According to LDA, Ba2CaB2S6 (space group C2/m) (remark: doubtful: it includes the strain energy of another functional's geometry) has a formation energy of -1.49 eV/atom.
At the PBEsol level, Lu2Cu2O5 (lutetium copper oxide) (space group C2/m) shows a formation energy of -2.16 eV/atom.
According to PET-MAD-S 1.6 (machine-learned potential), K2TeIBr3 (space group Fmm2) has a formation energy of -1.34 eV/atom.
According to SCAN+rVV10, ScNbGe (scandium niobium germanide) (space group P4/nmm) (remark: doubtful: it includes the strain energy of another functional's geometry) has a formation energy of -0.73 eV/atom.
According to LDA, In3GaAl2As2P4 (space group Cm) (remark: doubtful: it includes the strain energy of another functional's geometry) has a formation energy of -0.34 eV/atom.
At the PBEsol level, MoPt2Si3 (molybdenum platinum silicide) (space group Pmc2_1) shows a formation energy of -0.68 eV/atom.
At the r²SCAN+D3(BJ) level, Y4Ag4Se3STe4 (space group Pm) shows a formation energy of -1.29 eV/atom.
According to BLYP, the Cu-Pd-Au-In compound Cu5PdAu6In4 (space group Fmmm) (remark: doubtful: it includes the strain energy of another functional's geometry) has a formation energy of 0.03 eV/atom.
According to rVV10, an isolated sheet of Ag2TcBr6 (silver technetium bromide) (space group R-3) (1L nanosheet) has a formation energy of -0.48 eV/atom.
At the PBEsol level, ScPdSn (space group P-62m) shows a formation energy of -0.90 eV/atom.
At the r²SCAN level, V5Ru3 (space group Cmmm) shows a formation energy of -0.37 eV/atom.
At the optPBE-vdW level, AcOCl (space group P4/nmm) (remark: doubtful: it includes the strain energy of another functional's geometry) shows a formation energy of -3.45 eV/atom.
According to r²SCAN+SOC, the Zr-Ag-Al compound ZrAgAl (space group P-62m) (remark: doubtful: it includes the strain energy of another functional's geometry) has a formation energy of -0.27 eV/atom.
According to PBEsol, UBN (space group Cmcm) has a formation energy of -1.13 eV/atom.
According to PET-OMat-S+D3(BJ) (machine-learned potential), Rb6Na2Au4Bi3Sb (space group Cm) has a formation energy of -0.35 eV/atom.
According to HSE06, the Ti-Cu-Ni compound Ti12CuNi3 (space group I4/mmm) (remark: doubtful: it includes the strain energy of another functional's geometry) has a formation energy of -0.10 eV/atom.
According to PET-MAD-S 1.6 (machine-learned potential), YRh2As2 (yttrium rhodium arsenide) (space group P4/nmm) has a formation energy of -0.95 eV/atom.
At the optPBE-vdW level, RuB (ruthenium boride) (space group I4_1md) (remark: doubtful: it includes the strain energy of another functional's geometry) shows a formation energy of -0.22 eV/atom.
At the optB86b-vdW level, Zr7TaC4N4 (space group Pm) (remark: doubtful: it includes the strain energy of another functional's geometry) shows a formation energy of -1.32 eV/atom.
At the MS1 level, Ag2TeS3 (space group Cc) (remark: doubtful: it includes the strain energy of another functional's geometry) shows a formation energy of 0.00 eV/atom.
At the PBEsol level, the Co-Pt compound CoPt5 (space group P4/mmm) shows a formation energy of -0.04 eV/atom.
According to HSE06, the Sr-Hg-Pb compound Sr4HgPb2 (space group R-3m) (remark: doubtful: it includes the strain energy of another functional's geometry) has a formation energy of -0.64 eV/atom.
According to rev-vdW-DF2, Y5SiTe5 (space group C2/m) (remark: doubtful: it includes the strain energy of another functional's geometry) has a formation energy of -1.46 eV/atom.
At the TM level, the Zr-Ti-Cu compound ZrTiCu (space group P4/nmm) (remark: doubtful: it includes the strain energy of another functional's geometry) shows a formation energy of -0.10 eV/atom.
According to rev-vdW-DF2, Ge3As2P (space group C2/m) has a formation energy of -0.02 eV/atom.
At the TPSS level, Ga3Al2P5 (gallium aluminum phosphide) (space group Imm2) (remark: doubtful: it includes the strain energy of another functional's geometry) shows a formation energy of -0.51 eV/atom.
At the PET-OMat-S (machine-learned potential) level, Zn2Al3MnS8 (zinc aluminum manganese sulfide) (space group R-3m) shows a formation energy of -0.92 eV/atom.
At the AM05 level, the Ti-Ni-Al compound TiNiAl3 (space group Cmcm) (remark: doubtful: it includes the strain energy of another functional's geometry) shows a formation energy of -0.29 eV/atom.
At the OFR2 level, the Sr-Zn compound SrZn3 (space group R-3m) (remark: doubtful: it includes the strain energy of another functional's geometry) shows a formation energy of -0.22 eV/atom.
At the LDA level, Ti4C3S (space group P63/mmc) (remark: doubtful: it includes the strain energy of another functional's geometry) shows a formation energy of -1.16 eV/atom.
At the r²SCAN+rVV10 level, Ti2ZrMoSe3S5 (space group Cm) shows a formation energy of -1.31 eV/atom.
At the r²SCAN level, MgHg2Zn2Se5 (magnesium mercury zinc selenide) (space group I-4m2) shows a formation energy of -0.71 eV/atom.